Computed values

- VHf2S4Te2, neutral vanadium antisite on the Te site in a sheet, 27-atom host supercell: r²SCAN+D3(BJ) density of states within about 0.4 eV of the Fermi level 0.259 states/eV per atom, spin polarisation near the Fermi level 77.64 %, net spin moment of the cell 10.55 μB, largest spin moment on one atom 2.899 μB
- Ni3CoGeSi3 (R3): r2SCAN density of states within about 0.4 eV of the Fermi level 0.330 states/eV per atom
- AlIn5N2As4 (P3m1): BLYP density of states within about 0.4 eV of the Fermi level 0.094 states/eV per atom
- Al4Cu5 (I4/mmm), Cu-site Ni (Ni_Cu) (next to 4 Al and 8 Cu), substitution level 1/15: r²SCAN+rVV10 density of states within about 0.4 eV of the Fermi level 0.248 states/eV per atom
- Co4MnY (F-43m), Mn-site Re (Re_Mn), substitution level 1/4: HSE06 density of states within about 0.4 eV of the Fermi level 0.398 states/eV per atom, spin polarisation near the Fermi level 4.90 %, largest spin moment on one atom 4.304 μB
- CuFeTa4 (P4/mcc): PBEsol density of states within about 0.4 eV of the Fermi level 1.094 states/eV per atom
- BiSc4Te2Se (P2/m): HSE06 density of states within about 0.4 eV of the Fermi level 0.437 states/eV per atom
- PtY8Se3S4 (R-3m), neutral interstitial H atom (H_i), 32-atom host supercell: optB88-vdW density of states within about 0.4 eV of the Fermi level 0.429 states/eV per atom